Calculated properties

Compound; Symmetry; System; Method; Remark; E_vac − E_VBM [eV]
BaYNO; Pca2_1, No. 29; (010) surface, film 8.4 angstroms in thickness; DFT-r2SCAN; -; 2.12
KLiCu2Cl4; I222, No. 23; (001) surface, film 4.0 angstroms in thickness; DFT (LDA); -; 5.87
Rb3Mn2Br7; I4/mmm, No. 139; (100) surface, film 7.9 angstroms in thickness; DFT-PBEsol; not the ground state; 4.14
Si5C3; P3m1, No. 156; (11-20) surface, film 4.8 angstroms in thickness; MS-PBEl; -; 4.53
Ag2SiTe3; Cmc2_1, No. 36; (010) surface, film 11.4 angstroms in thickness; DFT-PBEsol; -; 4.96
BaSO4; Pnma, No. 62; (001) surface, film 3.6 angstroms in thickness; DFT-r2SCAN; -; 6.67
SrTeO4; -; (100) film, about 8 Å thick, with Se for the outermost O; DFT-HSE06; -; 6.44
CaZnO2; P3121; (10-10) surface, 6.3 Å film; DFT-PBEsol; -; 4.82
CaGa2SiN4; I-42m, No. 121; (100) surface, film 4.9 angstroms in thickness; TASK; -; 4.75
MgCdS2; R3m, No. 160; (11-20) surface, film 8.1 angstroms in thickness; DFT-PBEsol; -; 6.19
SbSe2; C2/m; sheet, 2 layers; HSE06+D3; -; 5.46
Rb2PdCl3I; Amm2, No. 38; (110) surface, film 8.2 angstroms in thickness; DFT-r2SCAN; -; 5.39
LiAlSi2O6; C2/c, No. 15; (001) surface, film 7.4 angstroms in thickness; DFT-HSE06; -; 7.27
InAlTe3; P2_1/c, No. 14; (010) surface, film 4.1 angstroms in thickness; DFT-HSE06; -; 5.81
HfZrSe3Te; C2/m; sheet, 2 layers; r²SCAN+D3(BJ); doubtful: the cells may differ in a second way, such as a distortion that only some of them made, so their differences needn't come from the stated change; 5.47
TlIn4I5; Immm, No. 71; (100) surface, film 9.6 angstroms in thickness; DFT-r2SCAN; -; 5.12